First-principles data

[ωB97M-V/SMD//B3LYP-D4] the second transition state in the aqueous cleavage of the Si-C bond of Si(OH)3-C(SiH3)3 (a cluster model of SiC or SiCO) by acid hydrolysis with H3O⁺, 3 further explicit waters, etchant at 1 mol/L, associative path; at this point: Si-C breaks and 3 H transfers: Wiberg index of the scissile Si–C bond to the leaving group = 0.14, IAO charge on the central Si atom = 1.92 e, IAO atomic charge on the departing C atom = -1.53 e
[r2SCAN+rVV10//rev-vdW-DF2] the reaction Si2* → 2 Si* on Ni/Si-terminated NiSi(111) (remark: not checked against measurements; an adsorbate's atoms are at most weakly bonded to each other): ΔE of reaction with adsorbates at infinite separation = -0.74 eV
[PBE0-D3(BJ)//ωB97X-D3(BJ)] gaseous TaH2F3, name: trifluorodihydridotantalum (remark: not checked against measurements): VIE = 11.76 eV, AIE (cation rearranges) = 8.97 eV, electron affinity (vertical) = 0.55 eV, EA (adiabatic) = 1.26 eV, vertical detachment energy of the anion = 2.31 eV
[r2SCAN+rVV10] SiH₂ on fluorinated m-HfO₂(1̄11), surface F density 18.3 × 10¹⁴ cm⁻², non-dissociative adsorption, θ = 0.76 nm⁻² (remark: the surface is metastable, as it has a lower form; a bond of the surface opens): Bader net charge on the adsorbed molecule or its fragments = 1.78 e, VL shift upon adsorption = -1.15 eV
[r2SCAN+rVV10] hydrogen-covered Si(001)-(2×1) surface, apart from the reaction site, with one arsenic atom in the nearest equivalent top-layer site that has no bond to the reaction site, reaction SiHCl3(g) → SiHCl2* + Cl* (dissociative adsorption) at the two atoms of one dimer (bare Si and bare Si), As not H-terminated, 2.36 nm² slab cell (remark: not checked against measurements): adsorption energy prior to reaction, negative for binding = -0.38 eV, energy of reaction, from isolated reactants to product = -2.44 eV
[DFT (r2SCAN)] InAs (space group P6₃mc, No. 186), inclusion of four cubically stacked layers on (0001), both boundaries taken together: excess volume per unit fault area, ΔV/A = -0.047 angstrom, potential energy offset for electrons across the fault, cation-face side minus anion-face side = -0.044 eV
[rev-vdW-DF2 on r2SCAN+rVV10 geometries] SiO₂ (amorphous, Si:OH = 6:1, model formula Si₃₆O₇₅H₆), reaction Si-OH + H2O → Si-OH + H2O of one molecule with one Si-OH bond, avg. over 3 typical bond sites (remark: barely checked against measurements; the glass is a bond-switching model; probably about 0.2 eV too low, to judge by coupled cluster on molecules): TS energy (relative to the isolated molecule and bare glass) = 0.91 eV
[hybrid DFT (HSE06)] Ga dangling bond (backed by two Sb and one O) with added H near the interface of Al2O3 on Ga-terminated GaSb(001), 0.0 Å inside GaSb from interface 1, the cation-terminated top GaSb (001) surface capped by Al₂O₃ (remark: one site in one model; shallow levels aren't counted; a lower structure may be missing): lowest-energy charge state over the entire GaSb bandgap = 0.00 e